Simulation summary

[r²SCAN] B3-type Zn₀.₆₇Mg₀.₃₃O:Si with cation-site occupancies of 2.08% Si and 2.08% compensating vacancies, unstressed, disorder represented by a single Zn₃₀Mg₁₆SiO₄₈ quasirandom cell (remark: not checked against measurements): total energy relative to the wurtzite structure = 27.7 meV per formula unit
[HSE06 on r²SCAN+rVV10 geometries] NaCl-type GaN with 37.5% Zn and 12.5% W substitution on the cation sublattice, unstressed, disorder represented by a single Ga₂₄Zn₁₈W₆N₄₈ quasirandom cell (remark: the same calculation in r2SCAN+rVV10 missed its lab check; a structure has almost no gap, so the k-mesh may be too coarse): total energy relative to the wurtzite structure = 498.6 meV per formula unit
[GGA-PBEsol] rock salt GaN with Zn on 16.7% of the cation sites and Sn on 16.7% of the cation sites, stress-free, one quasi-random Ga32Zn8Sn8N48 cell (remark: the same calculation in r2SCAN+rVV10 missed its lab check): total energy relative to the wurtzite structure = 672.7 meV per formula unit